We ran HSE06 on a single germanium vacancy near the boundary between SiO2 and (001) Si0.75Ge0.25 pseudomorphically strained to silicon (6.3 Å into the Si0.75Ge0.25 from interface 1, at a site bonded to 1 Ge + 3 Si) (remark: one site in one model; a nearby site is lower; a lower state of another sort isn't counted; not converged with the cell's size; this method missed its lab check) and found that its -1/-2 trap level above the Si0.75Ge0.25 valence band edge is 0.75 eV, its Ec − E(-1/-2), Si0.75Ge0.25 is 0.16 eV, its defect level (-1/-2) above EV of a-SiO2 is 4.47 eV and its trap level (-1/-2) below EC of a-SiO2 is 3.00 eV.